Calculated properties

Within MS0, a v_Ge (q = 0) center (site 2 of 4) in monoclinic Ge4Si11C (No. 8) (32-atom cell) is found to have a D(E) averaged from about 0.4 eV below to about 0.4 eV above EF of 0.135 states/eV per atom. Ti2Pt2SeS3Te4 (P1) was studied in rev-vdW-DF2 (remark: doubtful: it relaxed to a cell whose proportions differ from the given one's by over 8%), where its D(E) averaged from about 0.4 eV below to about 0.4 eV above EF equals 0.292 states/eV per atom and its excess enthalpy over a mechanical mixture of Cm TiPtSe2Te2 and Cm TiPtS2Te2 equals -5.362 meV atom⁻¹. A Hf_Co (q = 0) center in orthorhombic HfCoSi (No. 62) (24-atom cell) was studied in PBEsol, where its D(E) averaged from about 0.4 eV below to about 0.4 eV above EF equals 0.689 states/eV per atom. La2FeO4 (I4/mmm) was studied in PBEsol, where its D(E) averaged from about 0.4 eV below to about 0.4 eV above EF equals 0.338 states/eV per atom, its spin polarisation in the vicinity of the Fermi level equals -51.65 % and its highest spin magnetic moment among all atomic sites equals 2.474 μB. A Fe_Cu center in orthorhombic TiCoNiCu (No. 47) (1 in 8) was studied in PBEsol, where its D(E) averaged from about 0.4 eV below to about 0.4 eV above EF equals 0.456 states/eV per atom, its spin polarisation in the vicinity of the Fermi level equals -27.93 %, its total magnetization of the cell equals 1.785 μB and its highest spin magnetic moment among all atomic sites equals 1.527 μB. Within r2SCAN, a Ge_Sn (q = 0) center in tetragonal Sn2SiGe3 (No. 119) (30-atom cell) is found to have a D(E) averaged from about 0.4 eV below to about 0.4 eV above EF of 0.035 states/eV per atom. Within optPBE-vdW, orthorhombic ordered Si0.5Ge0.125Sn0.375 (No. 25) is found to have a D(E) averaged from about 0.4 eV below to about 0.4 eV above EF of 0.072 states/eV per atom. Within SCAN+rVV10, a Lu_Hf center (site 2 of 4) in trigonal Hf4S3Se4Te (No. 156) (1 in 12) is found to have a D(E) averaged from about 0.4 eV below to about 0.4 eV above EF of 0.145 states/eV per atom. Within r2SCAN-L, a v_Hf (q = 0) center (site 1 of 5) in tetragonal Hf12Al3Sn (No. 123) (32-atom cell) is found to have a D(E) averaged from about 0.4 eV below to about 0.4 eV above EF of 0.862 states/eV per atom. Within HSE06, orthorhombic Ti2Zn5Si (No. 55) is found to have a D(E) averaged from about 0.4 eV below to about 0.4 eV above EF of 0.301 states/eV per atom. A v_Fe (q = 0) center (site 2 of 3) in orthorhombic MnFe5Co6 (No. 71) (24-atom cell) was studied in HSE06, where its D(E) averaged from about 0.4 eV below to about 0.4 eV above EF equals 0.222 states/eV per atom, its spin polarisation in the vicinity of the Fermi level equals 4.87 %, its total magnetization of the cell equals 55.92 μB and its highest spin magnetic moment among all atomic sites equals 3.700 μB. A H_i (q = 0) center in tetragonal Cd4FeOSe4 (No. 82) (30-atom cell) was studied in MS-B86bl, where its D(E) averaged from about 0.4 eV below to about 0.4 eV above EF equals 0.183 states/eV per atom, its spin polarisation in the vicinity of the Fermi level equals -90.61 %, its total magnetization of the cell equals 11.08 μB and its highest spin magnetic moment among all atomic sites equals 3.271 μB. A v_Pd (q = 0) center (next to 6 Bi) in rhombohedral BaPd2Bi3 (No. 166) (24-atom cell) was studied in PBEsol, where its D(E) averaged from about 0.4 eV below to about 0.4 eV above EF equals 0.393 states/eV per atom. Within r2SCAN, an Al_Ga center (8-fold site) in tetragonal Ca2Au4AgGa3 (No. 115) (16.7% Al) is found to have a D(E) averaged from about 0.4 eV below to about 0.4 eV above EF of 0.401 states/eV per atom. Within HSE06, a v_Zr (q = 0) center in cubic FeZrF6 (No. 225) (32-atom cell) is found to have a D(E) averaged from about 0.4 eV below to about 0.4 eV above EF of 0.055 states/eV per atom, a spin polarisation in the vicinity of the Fermi level of -24.31 %, a total magnetization of the cell of 20 μB and a highest spin magnetic moment among all atomic sites of 4.344 μB. Within AM05, tetragonal InGe (No. 123) (remark: doubtful: it relaxed to a cell whose proportions differ from the given one's by over 8%) is found to have a D(E) averaged from about 0.4 eV below to about 0.4 eV above EF of 0.469 states/eV per atom and a mixing energy relative to In and Ge in the I4/mmm structure of 45.57 meV atom⁻¹. A Fe_Co center in trigonal CoS (No. 164) (1 in 18) was studied in r2SCAN, where its D(E) averaged from about 0.4 eV below to about 0.4 eV above EF equals 0.633 states/eV per atom. Within HSE06, a Ta_Rh (q = 0) center in tetragonal TaV5Rh2 (No. 115) (32-atom cell) is found to have a D(E) averaged from about 0.4 eV below to about 0.4 eV above EF of 0.562 states/eV per atom. Within WC, TiNbSn4 (I4/mcm) is found to have a D(E) averaged from about 0.4 eV below to about 0.4 eV above EF of 0.673 states/eV per atom. Within PBEsol, a Zn_Au center in tetragonal Sc3CoAu2 (No. 123) (25% Zn) is found to have a D(E) averaged from about 0.4 eV below to about 0.4 eV above EF of 0.737 states/eV per atom, a spin polarisation in the vicinity of the Fermi level of 2.23 % and a highest spin magnetic moment among all atomic sites of 0.718 μB. Ti5Nb3CN7 (Cm) was studied in v2-sregTM, where its D(E) averaged from about 0.4 eV below to about 0.4 eV above EF equals 0.412 states/eV per atom. A v_Pt (q = 0) center (next to 4 Cr and 8 Pt) in tetragonal YCrPt6 (No. 123) (32-atom cell) was studied in HSE06 (remark: doubtful: the cells may be in different spin or electronic states, so their differences needn't come from the stated change), where its D(E) averaged from about 0.4 eV below to about 0.4 eV above EF equals 0.557 states/eV per atom, its spin polarisation in the vicinity of the Fermi level equals 14.47 % and its total magnetization of the cell equals 12.18 μB. A v_C (q = 0) center in tetragonal CSi7 (No. 115) (32-atom cell) was studied in PBEsol, where its D(E) averaged from about 0.4 eV below to about 0.4 eV above EF equals 0.116 states/eV per atom. ScTi7In2C4P2 (Cm) (close pair) was studied in HSE06, where its D(E) averaged from about 0.4 eV below to about 0.4 eV above EF equals 0.379 states/eV per atom.